Formula; Symmetry; Case; Theory; Remark; Isotropic part of the ¹¹⁵In hyperfine interaction [MHz]; Axial component of the ¹¹⁵In hyperfine tensor, (A∥ − a_iso)/2 [MHz]
c-In₂O₃; -; Mg substituting for In (Mg_In), charge +1, spin 1, on the In site with 6 O at a mean 2.19 Å, about C1 symmetry, nucleus: In with 5 O at 2.09 to 2.20 Å, 3.7 Å from the atom with the most spin; DD-PBE0 on HSE06 geometries; "a lower, rearranged state exists; the isotropic part lacks core polarization"; -82.1; 0.61
InGaZnO4; P2/m; vacancy of Zn, Ga and Zn ordered in rows, charge -1, spin 1/2, about Cs symmetry, nucleus: In with 6 O at 2.13 to 2.23 Å, 2.21 Å from the atom with the most spin, mean of 2 alike; PBEsol on HSE06 geometries; "this charge is never the stable one; the isotropic part lacks core polarization"; -128; 0.98